First-principles data

| Crystal | Space group | Case | Functional | Result |
|---|---|---|---|---|
| B<sub>2</sub>NP | P3m1, #156 | at a pressure of 1.5 GPa | r²SCAN+D3(BJ) | cell length a 2.699 Å; c 18.46 Å; crystallographic density D<sub>x</sub> 2.847 g/cm³; mean distance to the closest neighbouring atom 1.680 Å; distance from phosphorus to the closest atom in its first coordination shell 1.799 Å; largest P–ligand distance in the first coordination shell 1.916 Å |
| yttrium gallium nitride (YGaN<sub>2</sub>) | I4<sub>1</sub>/amd, #141 | - | BLYP | calculated smallest direct gap 1.838 eV |